{"formula": "free-standing (010) slab of monoclinic (P21/c) ZrO2 with 6 cation layers", "case": "with 3 H2O taken up on each face per 27 Å² cell", "xc": "r²SCAN+rVV10", "remark": "not checked against measurements", "effective CN in cation plane 1, numbered from the surface inward and averaged over both faces": 6.8, "effective CN in cation plane 2, numbered from the surface inward and averaged over both faces": 6.7, "effective CN in cation plane 3, numbered from the surface inward and averaged over both faces": 6.7}
{"formula": "a free-standing (010) film of 6 cation layers cut from monoclinic (P21/c) HfO2", "case": "at +3% biaxial strain, bare", "xc": "r²SCAN+rVV10", "remark": "not checked against measurements", "effective CN in cation plane 1, numbered from the surface inward and averaged over both faces": 5.2, "effective CN in cation plane 2, numbered from the surface inward and averaged over both faces": 6.5, "effective CN in cation plane 3, numbered from the surface inward and averaged over both faces": 6.5}